First-principles data

| formula | space group | case | functional | local magnetic moment on Sb in the most stable configuration [μ_B] | ΔV<sub>rel</sub> (ground state) [Å³] | shortest Sb–Al interatomic distance in the most stable configuration [angstrom] |
|---|---|---|---|---|---|---|
| aluminum | Fm-3m | vacancy-assisted Sb migration, on Al's site, paired with a vacancy of Al | r²SCAN | 0 | 7.3 | 2.83 |